Computed values

Within LAK with a full core hole on r2SCAN geometries, an O atom (of a hydroxyl; neighbours Ga at 2.08 Å (which has 5 O), Ga at 2.10 Å (5 O), Ga at 2.14 Å (5 O); H at 0.970 Å; 0.97 Å from the defect) at interstitial H (charge +1; as a hydroxyl; nearest metals Ga at 2.5 Å, Ga at 2.5 Å, Zn at 2.5 Å, Zn at 2.5 Å and Ga at 2.6 Å) in amorphous Ga-Zn mixed oxide with a molar Ga-to-Zn ratio of 5:1 (spectrum broadened by 1 eV, photon energies calibrated using the experimental ZnO peak) (remark: such values missed their lab check; a learned potential made the glass; includes a lasting rearrangement of the glass) is found to have an onset of the O K-edge absorption (where the cross-section reaches 0.25 Mb) of 534.19 eV, a centroid of the O K-edge absorption (over 528 to 548 eV) of 539.67 eV, a peak energy of the O K-edge absorption (1st of 2 peaks) of 535.9 eV and a peak energy of the O K-edge absorption (2nd of 2 peaks) of 544.5 eV.
Within r2SCAN with half a core hole, an O atom (neighbours Ga at 1.82 Å (which has 4 O), In at 2.13 Å (6 O), In at 2.19 Å (6 O); 3.36 Å from the defect) at an O vacancy (charge +2; the missing O was bonded to 1 In and 2 Ga; nearest metals In at 2.3 Å, Ga at 2.3 Å, Ga at 2.4 Å, In at 2.9 Å and In at 3.4 Å) in amorphous In-Ga-Zn oxide (In:Ga:Zn = 3:2:1) (1 eV broadening, energy scale calibrated to ZnO's measured peak) (remark: such values missed their lab check; a learned potential made the glass; includes a lasting rearrangement of the glass) is found to have an onset of the O K-edge absorption (where the cross-section reaches 0.25 Mb) of 531.81 eV, a centroid of the O K-edge absorption (over 528 to 548 eV) of 538.44 eV, a peak energy of the O K-edge absorption (1st of 5 peaks) of 534.4 eV, a peak energy of the O K-edge absorption (2nd of 5 peaks) of 536.4 eV, a peak energy of the O K-edge absorption (3rd of 5 peaks) of 538.3 eV and a peak energy of the O K-edge absorption (4th of 5 peaks) of 541.6 eV.
Within r2SCAN with a full core hole, an O atom (neighbours Ga at 1.85 Å (which has 4 O), Zn at 2.07 Å (5 O), Zn at 2.09 Å (4 O), Zn at 2.31 Å (5 O)) in amorphous Ga-Zn mixed oxide with a molar Ga-to-Zn ratio of 1:2 (no defects, quench #3, broadening = 1 eV, energy calibrated to expt. ZnO peak) (remark: such values missed their lab check; a learned potential made the glass) is found to have an onset of the O K-edge absorption (where the cross-section reaches 0.25 Mb) of 531.94 eV, a centroid of the O K-edge absorption (over 528 to 548 eV) of 538.20 eV, a peak energy of the O K-edge absorption (1st of 2 peaks) of 533.5 eV and a peak energy of the O K-edge absorption (2nd of 2 peaks) of 541.5 eV.
Within r2SCAN with half a core hole, an O atom (neighbours In at 2.03 Å (which has 5 O), In at 2.07 Å (6 O), In at 2.10 Å (6 O)) in amorphous In-Ga mixed oxide with a molar In-to-Ga ratio of 2:1 (no defects, quench #4, broadening = 1 eV, energy calibrated to expt. ZnO peak) (remark: such values missed their lab check; a learned potential made the glass) is found to have an onset of the O K-edge absorption (where the cross-section reaches 0.25 Mb) of 531.37 eV, a centroid of the O K-edge absorption (over 528 to 548 eV) of 538.51 eV, a peak energy of the O K-edge absorption (1st of 2 peaks) of 532.9 eV and a peak energy of the O K-edge absorption (2nd of 2 peaks) of 540.9 eV.
An O atom (neighbours Zn at 2.09 Å (which has 4 O), In at 2.11 Å (5 O), Zn at 2.15 Å (5 O), In at 2.17 Å (6 O)) in amorphous In-Zn oxide (In:Zn = 5:1) (defect-free, quenched sample 3, 1 eV broadening, energy scale calibrated to ZnO's measured peak) was studied in LAK with a full core hole on r2SCAN geometries (remark: such values missed their lab check; a learned potential made the glass), where its onset of the O K-edge absorption (where the cross-section reaches 0.25 Mb) equals 531.46 eV, its centroid of the O K-edge absorption (over 528 to 548 eV) equals 538.03 eV, its peak energy of the O K-edge absorption (1st of 2 peaks) equals 534.1 eV and its peak energy of the O K-edge absorption (2nd of 2 peaks) equals 536.2 eV.
Within r2SCAN with a full core hole, an O atom (neighbours Zn at 1.95 Å (which has 4 O), Ga at 2.02 Å (4 O), Zn at 2.05 Å (4 O), Zn at 2.12 Å (4 O); 3.97 Å from the defect) at an O vacancy (charge +2; the missing O was bonded to 3 Ga; nearest metals Ga at 2.5 Å, Ga at 3.3 Å, Zn at 3.3 Å, Zn at 3.4 Å and Ga at 3.5 Å) in amorphous Ga-Zn oxide (Ga:Zn = 2:1) (1 eV broadening, energy scale calibrated to ZnO's measured peak) (remark: such values missed their lab check; a learned potential made the glass; includes a lasting rearrangement of the glass) is found to have an onset of the O K-edge absorption (where the cross-section reaches 0.25 Mb) of 532.32 eV, a centroid of the O K-edge absorption (over 528 to 548 eV) of 538.47 eV, a peak energy of the O K-edge absorption (1st of 2 peaks) of 533.9 eV and a peak energy of the O K-edge absorption (2nd of 2 peaks) of 539.9 eV.
An O atom (of a hydroxyl; neighbours In at 2.14 Å (which has 5 O), In at 2.20 Å (6 O); H at 0.977 Å; 0.98 Å from the defect) at interstitial H (charge +1; as a hydroxyl; nearest metals In at 2.6 Å, Ga at 2.7 Å, In at 2.7 Å, In at 3.3 Å and In at 3.4 Å) in amorphous In-Ga-Zn oxide (In:Ga:Zn = 10:1:1) (1 eV broadening, energy scale calibrated to ZnO's measured peak) was studied in r2SCAN with a full core hole (remark: such values missed their lab check; a learned potential made the glass; includes a lasting rearrangement of the glass), where its onset of the O K-edge absorption (where the cross-section reaches 0.25 Mb) equals 532.87 eV, its centroid of the O K-edge absorption (over 528 to 548 eV) equals 538.95 eV, its peak energy of the O K-edge absorption (1st of 3 peaks) equals 536.5 eV, its peak energy of the O K-edge absorption (2nd of 3 peaks) equals 538.9 eV and its peak energy of the O K-edge absorption (3rd of 3 peaks) equals 545.7 eV.
Within r2SCAN with half a core hole, an O atom (neighbours Zn at 2.07 Å (which has 4 O), In at 2.12 Å (5 O), In at 2.14 Å (6 O), In at 2.15 Å (5 O)) in amorphous In-Zn mixed oxide with a molar In-to-Zn ratio of 2:1 (no defects, quench #4, broadening = 1 eV, energy calibrated to expt. ZnO peak) (remark: such values missed their lab check; a learned potential made the glass) is found to have an onset of the O K-edge absorption (where the cross-section reaches 0.25 Mb) of 531.43 eV, a centroid of the O K-edge absorption (over 528 to 548 eV) of 538.58 eV, a peak energy of the O K-edge absorption (1st of 3 peaks) of 533.2 eV, a peak energy of the O K-edge absorption (2nd of 3 peaks) of 537.7 eV and a peak energy of the O K-edge absorption (3rd of 3 peaks) of 541.3 eV.
An O atom (neighbours Zn at 1.95 Å (which has 4 O), Zn at 1.95 Å (4 O), Zn at 1.96 Å (4 O), Zn at 2.05 Å (4 O)) in amorphous Ga-Zn mixed oxide with a molar Ga-to-Zn ratio of 1:5 (no defects, quench #4, broadening = 1 eV, energy calibrated to expt. ZnO peak) was studied in r2SCAN with a full core hole (remark: such values missed their lab check; a learned potential made the glass), where its onset of the O K-edge absorption (where the cross-section reaches 0.25 Mb) equals 532.34 eV, its centroid of the O K-edge absorption (over 528 to 548 eV) equals 538.47 eV, its peak energy of the O K-edge absorption (1st of 2 peaks) equals 536.3 eV and its peak energy of the O K-edge absorption (2nd of 2 peaks) equals 538.2 eV.
An O atom (neighbours Ga at 1.81 Å (which has 5 O), Ga at 1.89 Å (5 O), Ga at 1.95 Å (5 O)) in amorphous 1:4:1 indium-gallium-zinc oxide (no defects, quench #8, broadening = 1 eV, energy calibrated to expt. ZnO peak) was studied in r2SCAN with a full core hole (remark: such values missed their lab check; a learned potential made the glass), where its onset of the O K-edge absorption (where the cross-section reaches 0.25 Mb) equals 532.69 eV, its centroid of the O K-edge absorption (over 528 to 548 eV) equals 539.34 eV, its peak energy of the O K-edge absorption (1st of 4 peaks) equals 534.1 eV, its peak energy of the O K-edge absorption (2nd of 4 peaks) equals 538.4 eV, its peak energy of the O K-edge absorption (3rd of 4 peaks) equals 540.8 eV and its peak energy of the O K-edge absorption (4th of 4 peaks) equals 545.6 eV.
Within r2SCAN with half a core hole, an O atom (of a hydroxyl; neighbours Zn at 2.00 Å (which has 4 O), Zn at 2.04 Å (4 O), In at 2.46 Å (6 O); H at 0.995 Å; 1.0 Å from the defect) at interstitial H (charge +1; as a hydroxyl; nearest metals Zn at 2.5 Å, Zn at 2.5 Å, Zn at 2.6 Å, In at 2.7 Å and In at 3.2 Å) in amorphous 2:1:3 indium-gallium-zinc oxide (spectrum broadened by 1 eV, photon energies calibrated using the experimental ZnO peak) (remark: such values missed their lab check; a learned potential made the glass; includes a lasting rearrangement of the glass) is found to have an onset of the O K-edge absorption (where the cross-section reaches 0.25 Mb) of 533.46 eV, a centroid of the O K-edge absorption (over 528 to 548 eV) of 539.83 eV, a peak energy of the O K-edge absorption (1st of 2 peaks) of 536.6 eV and a peak energy of the O K-edge absorption (2nd of 2 peaks) of 540.5 eV.
An O atom (of a hydroxyl; neighbours Ga at 1.86 Å (which has 5 O), In at 2.11 Å (6 O); H at 1.015 Å; 1.01 Å from the defect) at interstitial H (charge +1; as a hydroxyl; nearest metals Ga at 2.3 Å, In at 2.7 Å, In at 2.7 Å, In at 2.9 Å and In at 2.9 Å) in amorphous 3:1:2 indium-gallium-zinc oxide (spectrum broadened by 1 eV, photon energies calibrated using the experimental ZnO peak) was studied in LAK with a full core hole on r2SCAN geometries (remark: such values missed their lab check; a learned potential made the glass; includes a lasting rearrangement of the glass), where its onset of the O K-edge absorption (where the cross-section reaches 0.25 Mb) equals 533.57 eV, its centroid of the O K-edge absorption (over 528 to 548 eV) equals 540.23 eV and its peak energy of the O K-edge absorption (the only peak) equals 539.9 eV.
Within LAK with a full core hole on r2SCAN geometries, an O atom (neighbours Ga at 1.88 Å (which has 4 O), Zn at 2.06 Å (4 O), Zn at 2.12 Å (5 O), In at 2.25 Å (6 O)) in amorphous 5:1:3 indium-gallium-zinc oxide (no defects, quench #6, broadening = 1 eV, energy calibrated to expt. ZnO peak) (remark: such values missed their lab check; a learned potential made the glass) is found to have an onset of the O K-edge absorption (where the cross-section reaches 0.25 Mb) of 532.36 eV, a centroid of the O K-edge absorption (over 528 to 548 eV) of 538.25 eV, a peak energy of the O K-edge absorption (1st of 2 peaks) of 534.2 eV and a peak energy of the O K-edge absorption (2nd of 2 peaks) of 538.1 eV.
An O atom (neighbours Ga at 1.92 Å (which has 4 O), Zn at 1.97 Å (4 O), Zn at 1.99 Å (4 O), Zn at 2.05 Å (4 O); 2.48 Å from the defect) at an O vacancy (charge +2; the missing O was bonded to 1 In and 3 Zn; nearest metals Zn at 2.0 Å, Zn at 2.0 Å, Zn at 2.3 Å, In at 2.4 Å and In at 3.3 Å) in amorphous In-Ga-Zn oxide (In:Ga:Zn = 1:1:2) (1 eV broadening, energy scale calibrated to ZnO's measured peak) was studied in r2SCAN with a full core hole (remark: such values missed their lab check; a learned potential made the glass; includes a lasting rearrangement of the glass), where its onset of the O K-edge absorption (where the cross-section reaches 0.25 Mb) equals 532.53 eV, its centroid of the O K-edge absorption (over 528 to 548 eV) equals 538.49 eV, its peak energy of the O K-edge absorption (1st of 3 peaks) equals 534.6 eV, its peak energy of the O K-edge absorption (2nd of 3 peaks) equals 537.8 eV and its peak energy of the O K-edge absorption (3rd of 3 peaks) equals 544.3 eV.
Within LAK with a full core hole on r2SCAN geometries, an O atom (neighbours Zn at 1.91 Å (which has 4 O), Zn at 1.98 Å (4 O), In at 2.20 Å (5 O), In at 2.39 Å (6 O); 2.67 Å from the defect) at an O vacancy (charge +2; the missing O was bonded to 3 In and 1 Zn; nearest metals In at 2.2 Å, In at 2.6 Å, Zn at 2.7 Å, In at 2.7 Å and In at 3.3 Å) in amorphous In-Ga-Zn oxide (In:Ga:Zn = 2:1:1) (1 eV broadening, energy scale calibrated to ZnO's measured peak) (remark: such values missed their lab check; a learned potential made the glass; includes a lasting rearrangement of the glass) is found to have an onset of the O K-edge absorption (where the cross-section reaches 0.25 Mb) of 531.55 eV, a centroid of the O K-edge absorption (over 528 to 548 eV) of 538.29 eV, a peak energy of the O K-edge absorption (1st of 4 peaks) of 534.3 eV, a peak energy of the O K-edge absorption (2nd of 4 peaks) of 539.0 eV, a peak energy of the O K-edge absorption (3rd of 4 peaks) of 544.4 eV and a peak energy of the O K-edge absorption (4th of 4 peaks) of 546.6 eV.
An O atom (neighbours In at 2.08 Å (which has 5 O), In at 2.11 Å (6 O), In at 2.12 Å (6 O)) in amorphous In-Ga mixed oxide with a molar In-to-Ga ratio of 3:1 (no defects, quench #5, broadening = 1 eV, energy calibrated to expt. ZnO peak) was studied in r2SCAN with half a core hole (remark: such values missed their lab check; a learned potential made the glass), where its onset of the O K-edge absorption (where the cross-section reaches 0.25 Mb) equals 531.40 eV, its centroid of the O K-edge absorption (over 528 to 548 eV) equals 538.48 eV, its peak energy of the O K-edge absorption (1st of 3 peaks) equals 533.2 eV, its peak energy of the O K-edge absorption (2nd of 3 peaks) equals 535.5 eV and its peak energy of the O K-edge absorption (3rd of 3 peaks) equals 538.7 eV.
Within LAK with a full core hole on r2SCAN geometries, an O atom (neighbours Ga at 1.87 Å (which has 4 O), Ga at 2.06 Å (5 O), In at 2.12 Å (6 O)) in amorphous In-Ga oxide (In:Ga = 1:5) (defect-free, quenched sample 4, 1 eV broadening, energy scale calibrated to ZnO's measured peak) (remark: such values missed their lab check; a learned potential made the glass) is found to have an onset of the O K-edge absorption (where the cross-section reaches 0.25 Mb) of 531.80 eV, a centroid of the O K-edge absorption (over 528 to 548 eV) of 538.54 eV, a peak energy of the O K-edge absorption (1st of 3 peaks) of 533.6 eV, a peak energy of the O K-edge absorption (2nd of 3 peaks) of 537.8 eV and a peak energy of the O K-edge absorption (3rd of 3 peaks) of 540.5 eV.
An O atom (neighbours Zn at 1.88 Å (which has 4 O), Zn at 1.94 Å (4 O), Zn at 1.97 Å (4 O), Zn at 1.99 Å (4 O)) in amorphous In-Zn mixed oxide with a molar In-to-Zn ratio of 1:3 (no defects, quench #6, broadening = 1 eV, energy calibrated to expt. ZnO peak) was studied in LAK with a full core hole on r2SCAN geometries (remark: such values missed their lab check; a learned potential made the glass), where its onset of the O K-edge absorption (where the cross-section reaches 0.25 Mb) equals 532.25 eV, its centroid of the O K-edge absorption (over 528 to 548 eV) equals 538.53 eV, its peak energy of the O K-edge absorption (1st of 3 peaks) equals 533.7 eV, its peak energy of the O K-edge absorption (2nd of 3 peaks) equals 536.2 eV and its peak energy of the O K-edge absorption (3rd of 3 peaks) equals 544.7 eV.
Within r2SCAN with a full core hole, an O atom (neighbours In at 2.06 Å (which has 5 O), In at 2.07 Å (5 O), In at 2.23 Å (6 O)) in reduced-density amorphous InGaZnO$_4$ (ρ = 5.53 g cm⁻³) (no defects, quench #7, broadening = 1 eV, energy calibrated to expt. ZnO peak) (remark: such values missed their lab check; a learned potential made the glass) is found to have an onset of the O K-edge absorption (where the cross-section reaches 0.25 Mb) of 531.38 eV, a centroid of the O K-edge absorption (over 528 to 548 eV) of 538.12 eV, a peak energy of the O K-edge absorption (1st of 2 peaks) of 533.1 eV and a peak energy of the O K-edge absorption (2nd of 2 peaks) of 536.9 eV.
Within LAK with a full core hole on r2SCAN geometries, an O atom (neighbours Ga at 1.90 Å (which has 5 O), Ga at 1.98 Å (4 O), In at 2.11 Å (5 O), Zn at 2.20 Å (5 O); 2.47 Å from the defect) at an O vacancy (charge 0; the missing O was bonded to 2 In and 2 Ga; nearest metals Ga at 1.6 Å, In at 1.8 Å, In at 2.5 Å, Ga at 2.8 Å and Zn at 2.9 Å) in amorphous 2:3:1 indium-gallium-zinc oxide (spectrum broadened by 1 eV, photon energies calibrated using the experimental ZnO peak) (remark: such values missed their lab check; a learned potential made the glass) is found to have an onset of the O K-edge absorption (where the cross-section reaches 0.25 Mb) of 531.96 eV, a centroid of the O K-edge absorption (over 528 to 548 eV) of 538.46 eV, a peak energy of the O K-edge absorption (1st of 3 peaks) of 535.2 eV, a peak energy of the O K-edge absorption (2nd of 3 peaks) of 539.5 eV and a peak energy of the O K-edge absorption (3rd of 3 peaks) of 545.5 eV.
Within LAK with a full core hole on r2SCAN geometries, an O atom (neighbours Zn at 1.92 Å (which has 4 O), Zn at 1.93 Å (4 O), In at 2.08 Å (6 O)) in amorphous In-Zn mixed oxide with a molar In-to-Zn ratio of 1:2 (no defects, quench #4, broadening = 1 eV, energy calibrated to expt. ZnO peak) (remark: such values missed their lab check; a learned potential made the glass) is found to have an onset of the O K-edge absorption (where the cross-section reaches 0.25 Mb) of 531.53 eV, a centroid of the O K-edge absorption (over 528 to 548 eV) of 538.30 eV, a peak energy of the O K-edge absorption (1st of 3 peaks) of 534.0 eV, a peak energy of the O K-edge absorption (2nd of 3 peaks) of 537.8 eV and a peak energy of the O K-edge absorption (3rd of 3 peaks) of 541.4 eV.
An O atom (neighbours Zn at 2.03 Å (which has 5 O), In at 2.15 Å (5 O), In at 2.16 Å (6 O), In at 2.21 Å (5 O)) in amorphous 5:1:6 indium-gallium-zinc oxide (no defects, quench #5, broadening = 1 eV, energy calibrated to expt. ZnO peak) was studied in r2SCAN with half a core hole (remark: such values missed their lab check; a learned potential made the glass), where its onset of the O K-edge absorption (where the cross-section reaches 0.25 Mb) equals 531.09 eV, its centroid of the O K-edge absorption (over 528 to 548 eV) equals 538.53 eV, its peak energy of the O K-edge absorption (1st of 4 peaks) equals 533.2 eV, its peak energy of the O K-edge absorption (2nd of 4 peaks) equals 537.1 eV, its peak energy of the O K-edge absorption (3rd of 4 peaks) equals 539.6 eV and its peak energy of the O K-edge absorption (4th of 4 peaks) equals 541.1 eV.
An O atom (neighbours Ga at 1.82 Å (which has 4 O), In at 2.12 Å (6 O), In at 2.15 Å (6 O)) in amorphous In-Ga mixed oxide with a molar In-to-Ga ratio of 1:2 (no defects, quench #6, broadening = 1 eV, energy calibrated to expt. ZnO peak) was studied in r2SCAN with half a core hole (remark: such values missed their lab check; a learned potential made the glass), where its onset of the O K-edge absorption (where the cross-section reaches 0.25 Mb) equals 531.76 eV, its centroid of the O K-edge absorption (over 528 to 548 eV) equals 539.15 eV, its peak energy of the O K-edge absorption (1st of 5 peaks) equals 533.8 eV, its peak energy of the O K-edge absorption (2nd of 5 peaks) equals 537.9 eV, its peak energy of the O K-edge absorption (3rd of 5 peaks) equals 540.8 eV and its peak energy of the O K-edge absorption (4th of 5 peaks) equals 543.3 eV.
Within r2SCAN with a full core hole, an O atom (neighbours Ga at 1.91 Å (which has 4 O), Ga at 1.92 Å (4 O), Zn at 1.98 Å (4 O), Zn at 2.25 Å (4 O)) in amorphous Ga-Zn oxide (Ga:Zn = 1:1) (defect-free, quenched sample 2, 1 eV broadening, energy scale calibrated to ZnO's measured peak) (remark: such values missed their lab check; a learned potential made the glass) is found to have an onset of the O K-edge absorption (where the cross-section reaches 0.25 Mb) of 533.13 eV, a centroid of the O K-edge absorption (over 528 to 548 eV) of 538.62 eV and a peak energy of the O K-edge absorption (the only peak) of 534.9 eV.